DFT results

monoclinic Sr₂NdTaO₆ (space group P2₁/c, monoclinic) was studied in DFT-r2SCAN, where its VB1–VB2 splitting equals 0.00 eV. tetragonal Rb₄InBr₅ (space group I4, tetragonal) was studied in r²SCAN+rVV10, where its VB1–VB2 splitting equals 1.60 eV. Within DFT-r2SCAN, rhombohedral K₃La₃ZrO₈ (space group R3̄m, rhombohedral) is found to have a VB1–VB2 splitting of 0.00 eV. Ca2InSbO6 (space group C2/m) was studied in DFT-r2SCAN, where its VB1–VB2 splitting equals 0.10 eV. Within r²SCAN+rVV10, monoclinic C₁₃H₁₈O₆ (space group C2, monoclinic) is found to have a VB1–VB2 splitting of 0.40 eV. trigonal BaSr₂Po₃ (space group P3̄m1, trigonal) was studied in r²SCAN+rVV10, where its VB1–VB2 splitting equals 0.00 eV. ZnGaAlTe2Se2 (space group C2) was studied in r²SCAN+rVV10, where its VB1–VB2 splitting equals 0.25 eV. C13H9NO5 (space group P-1) was studied in r²SCAN+rVV10, where its VB1–VB2 splitting equals 0.01 eV. Within r²SCAN+rVV10, triclinic C₁₇H₃₈N₄O₃ (space group P1, triclinic) is found to have a VB1–VB2 splitting of 0.13 eV. hexagonal GeS (space group P6₃mc, hexagonal) was studied in r²SCAN+rVV10, where its VB1–VB2 splitting equals 2.03 eV. monoclinic C₉H₅AsS₂ (space group P2₁/c, monoclinic) was studied in r²SCAN+rVV10, where its VB1–VB2 splitting equals 0.00 eV. orthorhombic Rb₄BiF (space group Cmcm, orthorhombic) was studied in r²SCAN+rVV10, where its VB1–VB2 splitting equals 0.13 eV. monoclinic HfBr₂Cl₆ (space group C2/c, monoclinic) was studied in r²SCAN+rVV10, where its VB1–VB2 splitting equals 0.21 eV. Within DFT-r2SCAN, monoclinic Sr₂HoSbO₆ (space group P2₁/c, monoclinic) is found to have a VB1–VB2 splitting of 0.00 eV. Within r²SCAN+rVV10, triclinic C₁₆H₁₂FNO₅S (space group P1̄, triclinic) is found to have a VB1–VB2 splitting of 0.08 eV. Within DFT-r2SCAN, trigonal CsPbScF₆ (space group P312, trigonal) is found to have a VB1–VB2 splitting of 1.42 eV. Within r²SCAN+rVV10, monoclinic LiBa₂AlS₄ (space group P2₁/m, monoclinic) is found to have a VB1–VB2 splitting of 0.09 eV. MgAl6O10 (space group Cm) was studied in DFT-r2SCAN, where its VB1–VB2 splitting equals 0.49 eV. Within DFT-r2SCAN, monoclinic Na₂Li₂PbO₄ (space group C2/m, monoclinic) is found to have a VB1–VB2 splitting of 0.00 eV. Within r²SCAN+rVV10, cubic Sr₃AsN (space group Pm3̄m, cubic) is found to have a VB1–VB2 splitting of 0.00 eV. Within r²SCAN+rVV10, monoclinic Cs₃NdSm₂Te₆ (space group C2/m, monoclinic) is found to have a VB1–VB2 splitting of 0.00 eV. Within DFT-r2SCAN, LaAgOS (space group P4bm) is found to have a VB1–VB2 splitting of 0.00 eV. Within r²SCAN+rVV10, β-CsBiS₂ is found to have a VB1–VB2 splitting of 0.00 eV. Within r²SCAN+rVV10, monoclinic CsTiP₂S₈ (space group Cc, monoclinic) is found to have a VB1–VB2 splitting of 0.00 eV. Within DFT-r2SCAN, monoclinic RaPt₂S₄ (space group P2₁/m, monoclinic) is found to have a VB1–VB2 splitting of 0.17 eV. triclinic C₁₇H₉ClO₃ (space group P1̄, triclinic) was studied in r²SCAN+rVV10, where its VB1–VB2 splitting equals 0.02 eV. Tl3PmTb2S6 (space group C2/m) was studied in r²SCAN+rVV10, where its VB1–VB2 splitting equals 1.05 eV. Within r²SCAN+rVV10, monoclinic K₂TiI₄Cl₂ (space group C2/m, monoclinic) is found to have a VB1–VB2 splitting of 0.26 eV. monoclinic Y₂CdF₈ (space group C2/m, monoclinic) was studied in DFT-r2SCAN, where its VB1–VB2 splitting equals 0.00 eV. Within r²SCAN+rVV10, monoclinic C₉H₁₂N₂O₂S (space group P2₁, monoclinic) is found to have a VB1–VB2 splitting of 0.00 eV. trigonal RbK₂PrV₂O₈ (space group P3̄m1, trigonal) was studied in DFT-r2SCAN, where its VB1–VB2 splitting equals 0.00 eV. orthorhombic Ca₂In₂O₅ (space group Pnma, orthorhombic) was studied in DFT-r2SCAN, where its VB1–VB2 splitting equals 0.00 eV.